Computed values

At the RPBE//r²SCAN+rVV10 level, the reaction C2H5* → C2H5(g) (desorption of a radical) at a surface In atom on H-precovered InN(0001), reaction site excepted (H adatoms at 0.75 per surface atom, one of them on an adjacent In, 1.30 nm² cell) (remark: not checked against measurements) shows a desorption energy of 1.47 eV.